When IrNi5 in Cmmm (-1.5% biaxial strain in the (010) plane) is calculated with BEEF-vdW, the magnetization M is 0.6 μB/atom. We ran DFT-LDA on Li2O in Fm-3m (+2.4% uniaxial strain along [110]) and found that its elastic strain energy is 2.012 meV per atom and its uniaxial stress (tension positive) is 3.950 GPa.